Computed values

Fm-3m TiN(100) on P63mc AlN(10-10) by r2SCAN+rVV10 => shortest distance across 1.97 Å, interface dipole -0.856 eV
Pm-3m FeNi3(110) deposited on Fm-3m CaO(100), fit 2 by r2SCAN+rVV10 => shortest distance across 2.03 Å, interface dipole 2.73 eV
I4/mcm Zr2Si(101) on P63mc AlN(10-10) by r2SCAN+rVV10 => shortest distance across 2.12 Å, interface dipole -0.380 eV
Fm-3m Al(100) deposited on P6_3mc PbI2(0001) [4H polytype] by r2SCAN+rVV10 => shortest distance across 3.65 Å, interface dipole 0.138 eV
P4/mmm TiAl(110) deposited on P4_2/mnm ZnSb2O6(101), fit 2 by r2SCAN+rVV10 => shortest distance across 1.80 Å, interface dipole -1.35 eV
Cmcm ZrSi(010) on Pm-3m SrTiO3(100) by r2SCAN+rVV10 => shortest distance across 1.86 Å, interface dipole 0.409 eV
P63/mmc Mg(10-11) on Fm-3m CaO(100) by r2SCAN+rVV10 => shortest distance across 2.12 Å, interface dipole 2.81 eV
P6_3/mmc Ti2GaC(0001) deposited on Pmc2_1 AlGaN2(010) [wurtzite (10-10)] by r2SCAN+rVV10 => shortest distance across 2.02 Å, interface dipole 0.765 eV
R-3m Bi(01-12) deposited on Pnma BiF3(100) by r2SCAN+rVV10 => shortest distance across 2.95 Å, interface dipole -0.115 eV
P-31c Ti6O(0001) on F-43m GaSb(111)A by r2SCAN+rVV10 => shortest distance across 2.63 Å, interface dipole 0.992 eV
Fm-3m Mg2Si(110) deposited on P6_222 CrSi2(10-10) by r2SCAN+rVV10 => shortest distance across 2.25 Å
P6_3/mmc Os(10-10) deposited on Fd-3m Si(100) by r2SCAN+rVV10 => shortest distance across 2.35 Å, interface dipole 0.386 eV